Calculated properties

disordered RuO2/Ru(0001) with 3.8 OH nm⁻², a stand-in for ruthenium's native oxide, reaction MoCl5 → MoCl4* + Cl* at a full inhibitor layer of 3-hexyne (bound by hexyne → C6H10*; 0.6 per nm²), 1.57 nm² cell by rev-vdW-DF2//r²SCAN+rVV10 (remark: not checked against measurements; its electronic state is in doubt; one patch of a glass that a learned potential made) => reaction energy (from the separated reactants to the adsorbed products) -1.63 eV
clean Mo(110) surface, reaction MoF6 → MoF4* + F* + F* at a full inhibitor layer of trimethoxy(propyl)silane (bound by Si(nPr)(OMe)3 → SiC5H13O2* + CH2O* + ½ H2; 2.0 per nm²), 1.54 nm² cell by rev-vdW-DF2//r²SCAN+rVV10 (remark: not checked against measurements; the inhibitors move aside, over an unknown barrier) => reaction energy (from the separated reactants to the adsorbed products) -2.76 eV
amorphous HfO2 bearing 6.7 fluorine atoms per square nanometer, reaction HfCl4 → HfCl3* + Cl* at a full inhibitor layer of aniline (bound by aniline → aniline*; 3.3 per nm²), less one molecule per cell,, 1.19 nm² cell by optB88-vdW//r²SCAN+rVV10 (remark: not checked against measurements; a lower path may exist; one patch of a glass that a learned potential made; the slab has a lower form; the top may be a constrained point on the way into the layer; the top of the way in, as none of the reaction's own was located) => transition-state energy (relative to the separated reactants) -0.78 eV, shift of the transition-state energy by the inhibitor (inhibited less uninhibited surface, each at its best site) 0.38 eV
methylated amorphous SiO2 (a model of SiOCH), with 2.8 Si-CH3 and 1.4 OH per nm², carrying the product of O-H* + CoCp2 → O-Co(C5H5)* + CpH, reaction Co(C5H5)* + H2 → CoH* + CpH, 1.45 nm² cell by r²SCAN+rVV10 (remark: not checked against measurements; one patch of a glass that a learned potential made; the precursor's own reaction is doubtful; the slab may have a lower form) => reaction energy (from the separated reactants to the adsorbed products) 0.25 eV, reaction energy (from the separated reactants to the separated products) 2.10 eV, desorption energy of the gaseous product 1.85 eV
clean Cu(111) surface, (cyclopentadienyl)tris(dimethylamido)hafnium adsorbed on a full inhibitor layer of octylphosphonic acid (bound by OctPO3H2 → PC8H18O3* + ½ H2; 5.4 per nm²), less one molecule per cell,, 1.48 nm² cell by rev-vdW-DF2//r²SCAN+rVV10 (remark: not checked against measurements; the reference layer relaxed to a lower form) => molecular adsorption energy (negative if bound) -0.54 eV
pristine (100) surface of TiN, inhibitor layer of 1-hexene (bound by BuCHCH2 → C6H11* + ½ H2), 1.78 nm² cell by RPBE//r²SCAN+rVV10 (remark: r2SCAN+rVV10 missed its lab check on layers' densities and losses; its electronic state is in doubt; the full layer is unfavourable at 200 °C and 100 Pa; this layer may not form) => saturation coverage (until sites run out or further molecules gain over 0.5 eV less than the first) 2.2 molecules per nm²
amorphous WO3 with 4.1 OH/nm² (model of the native oxide on W), reaction O-[C5H13O2Si]* + HfCl4 → O-HfCl3* + [C5H13O2Si]Cl at a full inhibitor layer of trimethoxy(propyl)silane (bound by Si(nPr)(OMe)3 + H* → SiC5H13O2* + CH4O; 2.0 per nm²), less one molecule per cell,, 1.46 nm² cell by r²SCAN+rVV10 (remark: an unconfirmed saddle; one patch of a glass that a learned potential made) => reacting Si-Cl distance at the transition state 2.40 Å, reacting Hf-O distance at the transition state 2.84 Å, reacting Si-O distance at the transition state 2.16 Å, reacting Hf-Cl distance at the transition state 2.53 Å
Al2O3 (amorphous, bare surface), reaction Mo(PhEt)2 → Mo(PhEt)* + PhEt (Mo(PhEt)2 = bis(ethylbenzene)molybdenum), 1.11 nm² cell by r²SCAN+rVV10 (remark: not checked against measurements; one patch of a glass that a learned potential made) => reaction energy (from the separated reactants to the separated products) 0.04 eV